1. Rb$_{3}$Bi$_{2}$PaO$_{9}$ in P$\bar{3}$m1: DFT (r2SCAN) formation energy -1.95 eV/atom
2. Y3S2 in R-3c: DFT (r2SCAN) mean Bader charge (Y) 1.24 e, mean Bader charge (S) -1.85 e
3. Ba$_{3}$YTe$_{4}$ in Cmmm: r2SCAN+rVV10 field gradient Vzz (Y) -1.06 ×10²¹ V/m², field gradient's asymmetry (Y) 0.64
4. K3YAc2O6 in C2/m: DFT (r2SCAN) mean Bader charge (K) 0.81 e, mean Bader charge (Y) 2.17 e, mean Bader charge (Ac) 2.16 e, mean Bader charge (O) -1.49 e
5. BiGa$_{3}$(BO$_{3}$)$_{4}$ in R32: DFT (r2SCAN) formation energy -2.25 eV/atom
6. CaPaWO$_{6}$ in P$\bar{3}$1c: r2SCAN shifted to the HSE06 gap refractive index at long wavelengths 2.30, electronic permittivity 5.30, refractive index at 589 nm 2.42, birefringence at long wavelengths 0.483, birefringence at 589 nm 0.789, onset of direct absorption at 1 per μm 1.28 eV
7. MgCo$_{3}$Si$_{7}$ in R$\bar{3}$c: DFT (r2SCAN) quadrupole coupling size (Co) 30.8 MHz, highest NQR line (Co) 6.53 MHz
8. Mg$_{4}$Pd$_{3}$Ag in R$\bar{3}$m: DFT (r2SCAN) volume 16.3 Å³/atom
9. RhPtAu$_{2}$ in P4mm: DFT (r2SCAN) (remark: metallic, and in good metals electrons carry most of the heat) bulk over shear modulus 3.83, longitudinal sound speed 3.81 km/s, transverse sound speed 1.68 km/s, mean sound speed 1.89 km/s, Debye temperature 223 K, minimum lattice thermal conductivity 0.63 W/(m K)
10. CrPd$_{15}$Sb$_{4}$ in P4/mmm: DFT (r2SCAN) electrons per atom (filled shells, Sb 5p) 3.0, band centre from the Fermi level (filled shells, Sb 5p) -5.04 eV
11. Li$_{2}$BaPa$_{2}$O$_{7}$ in I4/mmm: DFT (r2SCAN) volume 15.0 Å³/atom
12. SnTcBr$_{6}$ in C2/m: r2SCAN+rVV10 hole mass (at 8° from [10−1]) 0.20 m_e, hole mass (at 7° from [101]) 1.0 m_e, hole mass (along b) 11 m_e
13. Mg$_{2}$Se$_{3}$O$_{8}$ in C2/c: DFT (r2SCAN) hole mass (at 4° from [10−1]) 3.0 m_e, hole mass (along b) 7.7 m_e, hole mass (along [101]) 14 m_e
14. FeTaO$_{4}$ in Cmmm: r2SCAN+U electron effective mass 3.50 m_e
15. Ba$_{3}$ZnO in Pm$\bar{3}$m: r2SCAN+rVV10 formation energy -1.17 eV/atom
16. Chinese purple (BaCuSi$_{2}$O$_{6}$) in I4$_{1}$/acd: r2SCAN shifted to the HSE06 gap onset of direct absorption at 1 per μm 4.25 eV, calculated onset above band gap 0.00 eV, onset of direct absorption at 10 per μm 4.25 eV, direct absorption at 589 nm 0.00 per μm, efficiency of an ideal solar cell 0.5 μm thick by direct absorption 0.0 %
17. VCrPt2 in Cmmm: DFT (r2SCAN) states at Fermi level with spin-orbit coupling 0.93 per eV per atom, cohesive energy with spin-orbit coupling 5.12 eV/atom
18. Ni4ZnSi in C2/m: DFT (r2SCAN) plasma frequency 5.27 eV, rms Fermi velocity 4.69 ×10⁵ m/s, resistivity times mean free path 8.73 ×10⁻¹⁶ Ω m², lowest plasma frequency 5.02 eV, highest plasma frequency 5.44 eV, resistivity times mean free path along best axis 8.23 ×10⁻¹⁶ Ω m²
19. Rb$_{2}$K$_{3}$RuO$_{6}$ in C2/m: r2SCAN shifted to the HSE06 gap calculated onset above band gap 0.05 eV, onset of direct absorption at 10 per μm 1.50 eV, direct absorption at 589 nm 0.00 per μm, efficiency of an ideal solar cell 0.5 μm thick by direct absorption 23.2 %
20. CdZnSi$_{2}$P$_{4}$ in I$\bar{4}$: r2SCAN shifted to the HSE06 gap refractive index at 589 nm (across c) 3.35, refractive index at 589 nm (along c) 3.36
21. WPdAu in P4/nmm: DFT (r2SCAN) states at the Fermi level 0.42 per eV per atom
22. Sr2MgAg3Sn4 in P-4m2: DFT (r2SCAN) calculated band gap 0.00 eV
23. MgZrWO$_{6}$ in P4$_{2}$nm: DFT (r2SCAN) hole mass (in the ab plane) 1.9 m_e, hole mass (along c) 2.5 m_e
24. LaZrNi$_{2}$As$_{2}$ in P$\bar{3}$m1: DFT (r2SCAN) mean Bader charge (La) 1.50 e, mean Bader charge (Zr) 1.68 e, mean Bader charge (Ni) -0.51 e, mean Bader charge (As) -1.08 e